HISS gives Sn_In-F complex near the a-HfO2/a-In2O3 interface (a-In2O3 side of interface 1, d = 6.6 Å) (remark: one site in one model; includes a wider rearrangement of the stack; not checked against measurements) a F binding energy with E_F at the conduction band edge of a-In2O3 (free-atom reference, positive = bound) of 3.27 eV.